Mn<sub>2</sub>NiO<sub>6</sub> (C2/m, monoclinic) / HSE06 hybrid DFT / maximum absolute site-projected moment within Mn spheres: 2.67 μ_B
Mg5VCl12 (C2/m) / r²SCAN+U+rVV10 shifted to the HSE06 gap / n(0): 1.71 / high-frequency dielectric constant ε<sub>∞</sub>: 2.94 / refractive index n (λ = 589 nm): 1.73 / optical anisotropy Δn in the long-wavelength limit: 0.030 / birefringence value (Δn) at λ = 589 nm: 0.032 / V-number: 54